free-standing ZrO2 slab (parent phase: polar orthorhombic Pca21, orientation: (111), cation layers: 3), polar axis along c, bare slab, optimized in-plane lattice constants, areas and face labels from the as-cut cell and its polarization
functional: r2SCAN+rVV10
remark: not checked against measurements
ΔE_bulk of the parent phase relative to the m-phase (P21/c): 34.8 meV per cation

free-standing (201) slab of antipolar orthorhombic (Pbca) Hf0.5Zr0.5O2 with 3 cation layers, indexed with a = 10.0 Å, b = 5.2 Å, c = 5.1 Å, alternating Hf/Zr layers, no adsorbates
functional: PBEsol on r2SCAN+rVV10 geometries
remark: not checked against measurements
ΔE_bulk of the parent phase relative to the m-phase (P21/c): 40.9 meV per cation

T-phase (P42/nmc) HfO2 (110) film with 6 layers of metal ions and vacuum on both sides, Miller indices referred to a 3.6 × 3.6 × 5.2 Å cell, NH substituted for O, 1 per 26 Å² surface cell on each side
functional: LDA on r2SCAN+rVV10 geometries
remark: not checked against measurements
ΔE_bulk of the parent phase relative to the m-phase (P21/c): 114.6 meV per cation